gaseous RuO2I2⁺, doublet, rearranged, cation of: diiododioxoruthenium / ωB97X-D3(BJ) / shortest Ru-O distance 1.632 Å / shortest Ru-I distance 2.552 Å
gaseous Ru(hfac)2(CO)2, hfac: hexafluoroacetylacetonato / PBE0-D3(BJ) / shortest Ru-O distance (centre to ligand) 2.042 Å / longest Ru-O distance (centre to ligand) 2.065 Å / Ru-C distance (centre to ligand) 1.873 Å / intrinsic atomic orbital charge on the central Ru 0.91 e / Bader charge on the central Ru 1.38 e
gaseous Ru(OMe)3⁻, triplet, anion of: trimethoxoruthenium / ωB97X-D3(BJ) (remark: a ground state's spin is unsure) / shortest Ru-O distance (center to ligand) 1.937 Å / longest Ru-O distance (center to ligand) 1.963 Å / smallest O-Ru-O angle 99 degrees / largest O-Ru-O angle 161 degrees